DFT (PBEsol) predicts that Sr2ZrRuO6 [I4/m] (under biaxial strain of +2.4% in the (001) plane) has an average DOS within approximately ±0.2 eV of the Fermi level of 0.272 states/eV per atom, a spin polarization near the Fermi level of -91.73 %, a maximum local spin moment of 1.394 μB, a strain energy per atom of 14.32 meV/atom and an average in-plane stress (σxx + σyy)/2 (tensile > 0) of 7.465 GPa.
optB86b-vdW predicts that HfAgSn [P-62m] has an average DOS within approximately ±0.2 eV of the Fermi level of 0.798 states/eV per atom.
PW91 gives Si2CGe [P-4m2] an average DOS within approximately ±0.2 eV of the Fermi level of 0.198 states/eV per atom and a mean magnitude of the group velocity on the Fermi surface of 4.792 10⁵ m/s.
DFT (PBEsol) predicts that Pb3HgSTe3 [P3m1] (remark: doubtful) has an average DOS within approximately ±0.2 eV of the Fermi level of 0.193 states/eV per atom.
RPBE gives ZrNbN2 [P4/mmm] an average DOS within approximately ±0.2 eV of the Fermi level of 0.454 states/eV per atom and a mean magnitude of the group velocity on the Fermi surface of 8.314 10⁵ m/s.
PW91 gives CV2 [P-3m1] an average DOS within approximately ±0.2 eV of the Fermi level of 0.525 states/eV per atom and a mean magnitude of the group velocity on the Fermi surface of 2.154 10⁵ m/s.
DFT (PBE) gives NaTi2CAs [P4mm] (-3.6% uniaxial strain along [100]) (remark: doubtful) an average DOS within approximately ±0.2 eV of the Fermi level of 0.490 states/eV per atom.
vdW-DF-cx predicts that A15 Nb3Au has an average DOS within approximately ±0.2 eV of the Fermi level of 1.449 states/eV per atom.
revPBE gives Ni2Cu3 [C2/m] (under biaxial strain of -1% in the (001) plane) (remark: doubtful) an average DOS within approximately ±0.2 eV of the Fermi level of 0.752 states/eV per atom.
vdW-DF gives NiCoB2 [P21/m] (uniaxial strain ∥ [100]: -1%) an average DOS within approximately ±0.2 eV of the Fermi level of 0.486 states/eV per atom.
DFT-LDA gives VSnS4 [P-3m1] (remark: doubtful) an average DOS within approximately ±0.2 eV of the Fermi level of 0.314 states/eV per atom and a spin polarization near the Fermi level of 82.52 %.
DFT (PBE) predicts that TiHfCN [R3m] has an average DOS within approximately ±0.2 eV of the Fermi level of 0.308 states/eV per atom and a mean magnitude of the group velocity on the Fermi surface of 6.408 10⁵ m/s.